Calculated properties

crystal  symmetry  case  theory  result
Bi1 O3 Sc1  P-3m1  -  MACE-MPA-0 (machine-learned potential)  formation energy from the elements -2.37 eV atom⁻¹
Nb1 S2 Se2 Sn1  P-3m1  +0.5% biaxial strain in the (0001) plane  r2SCAN+D3(BJ)  average volume per atom 22.5 Å3/atom